Calculations on a regular As-As bond with added H and F near the interface of Al2O3 on As-terminated In0.5Ga0.5As(001) (top interface Al2O3/In0.5Ga0.5As(001) with As termination, no. 1, 1.2 Å on the In0.5Ga0.5As side) with HSE06 (remark: one site in one model; shallow levels aren't counted; includes a wider rearrangement of the stack) yield a stable charge across the gap of In0.5Ga0.5As of 0.00 e.